According to DFT (r2SCAN), Ba2HfMoO6 [P4/mmm] has a net magnetization of 0.00 μ_B/atom.
According to r2SCAN+U+rVV10, the thallium manganese fluoride TlMnF₄ [C2/c] (remark: the magnetic order is undecided) has a net magnetization of 0.67 μ_B/atom.